Computed values

Formula	Symmetry	System	Theory	Remark	Result
Sc2Ag2Cu2InGa	P-4m2	-	HSE06 hybrid DFT	doubtful	VRH shear modulus G 35.45 GPa; polycrystalline Young's modulus (Hill) 94.82 GPa; polycrystalline Poisson's ratio ν (Hill average) 0.337; aggregate compressional wave velocity VP 4.402 km/s; polycrystalline transverse sound velocity 2.180 km/s; θD from elastic constants 282.4 K
Y3ScGeBiS2	Pm	-	PET-OMat-S (machine-learned potential)	without LO-TO splitting	highest phonon wavenumber at q = 0 (without LO–TO splitting) 268 cm^-1
C20H14N2	P-1	under 3 GPa	DD-RSH-CAM	-	calculated energy gap 3.48 eV
CrBi3Se6S2	C2/m	-	r²SCAN+rVV10	-	magnetic moment per atom 0.16 Bohr magnetons per atom
cesium lithium tungsten oxide Cs2Li4WO6	P-3m1	-	DD-PBE0	-	calculated direct gap Eg,dir 5.530 eV
rubidium chromium selenide RbCrSe2	R-3m	UUDD spin arrangement	PBEsol+U	-	largest on-site spin moment 3.140 μ_B; total energy with respect to the solution started from parallel spins 86.73 meV per Cr atom
VMo2TaSe8	P3m1	-1.5% uniaxial strain along [11-20]	DFT-LDA	-	calculated energy gap 0.00 eV
Hf2VSe3Te3	P3m1	lattice fixed to that of Hf2TaSe3Te3	HSE06 hybrid DFT	-	magnetic moment per atom 0.15 Bohr magnetons per atom
bismuth manganese oxide BiMnO3	C2/c	ferromagnetic	DFT (PBEsol)	-	mean atomic volume 11.9 Å^3/atom
iron germanide Fe4Ge	I4/m	spin spiral, turn angle 120°	DFT (PBEsol)	-	mean nearest-neighbour (NN) spacing 2.437 Å
Pb2SbTe2Se	Pm	-	r²SCAN+rVV10	-	E_form -0.20 eV per atom
cadmium lanthanum manganese oxide CdLa2MnO6	R-3	-	PBEsol+DMFT	-	largest persistent d-electron local moment in the paramagnet 2.960 μ_B; largest unscreened (instantaneous) d-shell local moment 3.163 μ_B